* KBa3 (Fm-3m): PBEsol average volume per atom 61.4 Å3/atom